Computed values

ZnMo2O4 (Fd-3m) / r2SCAN+U / electrons per atom (filled shells, Zn 3d): 9.9 / band centre from the valence band top (filled shells, Zn 3d): -5.80 eV / electrons per atom (filled shells, Mo 4d): 4.1 / band centre from the valence band top (filled shells, Mo 4d): -3.04 eV / electrons per atom (filled shells, O 2p): 5.1 / band centre from the valence band top (filled shells, O 2p): -4.37 eV